## cubic perovskite CsHgF₃, biaxially strained by -3.6% in the (111) plane, cell otherwise fixed
PBEsol+D3(BJ) results
remark: doubtful
harmonic mean of the directional hole effective masses: 0.724 mₑ

## CaBiS2Br [C2/m]
DFT-PBEsol results
harmonic mean of the directional hole effective masses: 2.324 mₑ
Hill-averaged shear modulus GH: 18.61 GPa
polycrystalline Young's modulus (Hill): 47.34 GPa
νH: 0.272
aggregate compressional wave velocity VP: 3.470 km/s

## KIrS2 [R3m]
DFT (r2SCAN) results
harmonic mean of the directional hole effective masses: 0.997 mₑ

## MgCdC₂N₄ [R-3m], superlattice period 1 + 1
vdW-DF results
harmonic mean of the directional hole effective masses: 1.371 mₑ
Hill-averaged shear modulus GH: 24.54 GPa
polycrystalline Young's modulus (Hill): 67.32 GPa
elastic stiffness constant C11: 110.5 GPa
elastic stiffness constant C12: 46.25 GPa
elastic stiffness constant C13: 66.79 GPa

## CdMgSSe [Cm]
TM results
remark: doubtful
harmonic mean of the directional hole effective masses: 0.582 mₑ

## Al₄SiO₈ [C2/m]
DFT-PBEsol results
harmonic mean of the directional hole effective masses: 5.436 mₑ
Hill-averaged shear modulus GH: 109.2 GPa
polycrystalline Young's modulus (Hill): 275.1 GPa
νH: 0.260
aggregate compressional wave velocity VP: 9.777 km/s
polycrystalline transverse sound velocity: 5.567 km/s

## ordered Mg₀.₂Hg₀.₈S [I-4m2]
BLYP+D3(BJ) results
harmonic mean of the directional hole effective masses: 0.145 mₑ

## Cu₂CaGeS₄ [I-42m]
PBEsol+D3 results
harmonic mean of the directional hole effective masses: 0.846 mₑ